Simulation summary

We ran DFT (r2SCAN) on Hf₃IrAl₃Si₂ [P6̄2m] and found that its plasma frequency is 3.09 eV, its r.m.s. Fermi speed is 3.22 ×10⁵ m/s, its ρλ is 19.9 ×10⁻¹⁶ Ω m², its lowest plasma frequency ωp is 2.23 eV, its largest principal value of ωp is 3.44 eV and its electrical resistivity times electron mean free path (ρ·λ) for transport along the best axis is 16.9 ×10⁻¹⁶ Ω m². We ran DFT (r2SCAN) on Ca₆Mg₂₃ [Fm3̄m] and found that its plasma frequency is 2.95 eV, its r.m.s. Fermi speed is 4.00 ×10⁵ m/s and its ρλ is 24.6 ×10⁻¹⁶ Ω m². When CuAu₅Zn₈ [I4̄] is calculated with DFT (r2SCAN), the plasma frequency is 5.67 eV, the r.m.s. Fermi speed is 8.25 ×10⁵ m/s, the ρλ is 13.6 ×10⁻¹⁶ Ω m², the lowest plasma frequency ωp is 5.44 eV, the largest principal value of ωp is 6.10 eV and the electrical resistivity times electron mean free path (ρ·λ) for transport along the best axis is 11.6 ×10⁻¹⁶ Ω m². When Hf₁₂Al₃Sn [P4/mmm] is calculated with DFT (r2SCAN), the plasma frequency is 2.91 eV, the r.m.s. Fermi speed is 3.04 ×10⁵ m/s, the ρλ is 18.9 ×10⁻¹⁶ Ω m², the lowest plasma frequency ωp is 2.60 eV, the largest principal value of ωp is 3.06 eV and the electrical resistivity times electron mean free path (ρ·λ) for transport along the best axis is 17.0 ×10⁻¹⁶ Ω m². When Ca3Zn4In2 [C2/m] is calculated with DFT (r2SCAN), the plasma frequency is 4.38 eV, the r.m.s. Fermi speed is 6.53 ×10⁵ m/s, the ρλ is 18.1 ×10⁻¹⁶ Ω m², the lowest plasma frequency ωp is 3.58 eV, the largest principal value of ωp is 4.95 eV and the electrical resistivity times electron mean free path (ρ·λ) for transport along the best axis is 15.3 ×10⁻¹⁶ Ω m². When Dy₂Pt₉Ge₃ [C2/c] is calculated with DFT (r2SCAN), the plasma frequency is 1.88 eV, the r.m.s. Fermi speed is 2.63 ×10⁵ m/s, the ρλ is 40.9 ×10⁻¹⁶ Ω m², the lowest plasma frequency ωp is 1.48 eV, the largest principal value of ωp is 2.09 eV and the electrical resistivity times electron mean free path (ρ·λ) for transport along the best axis is 34.3 ×10⁻¹⁶ Ω m². When La₄Pd₃Au₅ [Pm] is calculated with DFT (r2SCAN), the plasma frequency is 3.20 eV, the r.m.s. Fermi speed is 4.22 ×10⁵ m/s, the ρλ is 21.8 ×10⁻¹⁶ Ω m², the lowest plasma frequency ωp is 2.92 eV, the largest principal value of ωp is 3.40 eV and the electrical resistivity times electron mean free path (ρ·λ) for transport along the best axis is 18.7 ×10⁻¹⁶ Ω m². We ran DFT (r2SCAN) on CaIr₂Al₅ [Immm] and found that its plasma frequency is 4.61 eV, its r.m.s. Fermi speed is 5.87 ×10⁵ m/s, its ρλ is 14.3 ×10⁻¹⁶ Ω m², its lowest plasma frequency ωp is 3.84 eV, its largest principal value of ωp is 5.54 eV and its electrical resistivity times electron mean free path (ρ·λ) for transport along the best axis is 9.90 ×10⁻¹⁶ Ω m².